SnGeSi (C2/m, monoclinic), (001) facet, H-capped slab of thickness 16.0 Å by hybrid DFT (HSE06) → E_vac − E_CBM 3.70 eV
NiPtGe₂ (Pmc2₁, orthorhombic), (010) facet, d_slab = 17.9 Å by PET-OMat-S (machine-learned potential) → E_surf 1.44 J m⁻²
TiGeSi (Fdd2), (010) surface, 10.8 Å film by DFT (LDA) → E_vac − EF 4.15 eV
Hf₇Ba₂O₁₆ (R-3, rhombohedral), neutral hafnium vacancy defect (6-fold site), pure-element reservoirs, 25-atom supercell by SevenNet-0 (machine-learned potential) → E_f 17.26 eV